DFT results

PtO2/BiTeCl van der Waals heterostructure; r2SCAN+rVV10; binding energy per unit area: 12.2 meV/Å^2; vdW gap width: 2.88 Å
Sc2O3(110) with a HfTe3(001) overlayer; r2SCAN+rVV10 with HSE06 band edges (remark: this method failed a lab check: a barrier's change between two metals on one substrate); electron barrier height: 4.30 eV; hole barrier height: 1.39 eV
SrSnO3(001) covered by Ga2AsP(100) [zincblende (110)]; r2SCAN+rVV10; work of separation W_sep: 1.46 J m⁻²; minimum distance across the interface d_min: 1.95 Å; interface dipole Δ: 1.45 eV
RuSi(110) covered by Nb(110); r2SCAN+rVV10; minimum distance across the interface d_min: 2.44 Å; interface dipole Δ: -0.561 eV
Ca2Ni6P5 in I4/mmm, tetragonal; DFT-r2SCAN (remark: the crystal is unstable); exothermicity of the reaction with Mg(s): 1.41 eV per Mg atom
Co2Si in Pnma; DFT-r2SCAN; magnetic moment per atom: 0.51 μB/atom
stack of two TcTe2 monolayers; r2SCAN+rVV10 (remark: this method failed a lab check: work of separation); ideal work of separation: 0.325 J m⁻²
cubic CdSe(110) covered by LiZnN(110); r2SCAN+rVV10; work of separation W_sep: 0.930 J m⁻²; minimum distance across the interface d_min: 2.22 Å; interface dipole Δ: -1.15 eV
AlGaN2(010) [wurtzite (10-10)] covered by NiB(111); r2SCAN+rVV10 (remark: this method failed a lab check: work of separation); work of separation W_sep: 2.44 J m⁻²
β-Al1.5Ga0.5O3/β-AlGaO3 on β-Al0.75Ga1.25O3(001); a dielectric-dependent hybrid + spin-orbit coupling; conduction band offset Ec(β-AlGaO3) − Ec(β-Al1.5Ga0.5O3): -0.366 eV; theoretical Eg(β-Al1.5Ga0.5O3): 6.83 eV; theoretical Eg(β-AlGaO3): 6.28 eV
NiAs(10-11) covered by In(110), fit 3; r2SCAN+rVV10; minimum distance across the interface d_min: 2.53 Å; Φ(In) − Φ(NiAs): -0.531 eV
PtAs2(110) covered by SnS(100); r2SCAN+rVV10; work of separation W_sep: 0.612 J m⁻²; minimum distance across the interface d_min: 2.33 Å; interface dipole Δ: -0.616 eV